Computed values

[ωB97M-V/SMD//B3LYP-D4 with no outer waters] aqueous [WO(C6H4O2)(OH)2(H2O)], distorted octahedral, singlet, ligand bound by 2 phenolic O; ligand, in any protonation state: catecholate: HOMO energy level (E_HOMO) = -8.208 eV, LUMO energy level (E_LUMO, potentially a diffuse state) = -0.080 eV, continuum solvation energy = -125.1 kJ mol⁻¹, μ = 11.11 D